Formula, System, Functional, Remark, O K-edge XANES onset energy at σ = 0.25 Mb [eV], Center of gravity of the O K-edge absorption from 528 to 548 eV [eV], O K-edge XAS peak position (1st of 3 peaks) [eV], Energy of the 2nd of 3 maxima in the oxygen K-edge X-ray absorption spectrum [eV], "E_peak (O K-edge absorption, peak 3 of 3) [eV]"
amorphous InGaZnO4 with a low mass density of 4.75 g cm⁻³, "O atom (neighbours Ga at 1.86 Å (which has 4 O), Zn at 2.04 Å (4 O), Zn at 2.12 Å (4 O), In at 2.34 Å (6 O)), quenched sample no. 8, free of defects, convolved with a 1 eV broadening function, energies calibrated on the observed peak of ZnO", r2SCAN with a full core hole, such values missed their lab check; a learned potential made the glass, 531.62, 538.56, 533.3, 536.9, 542.9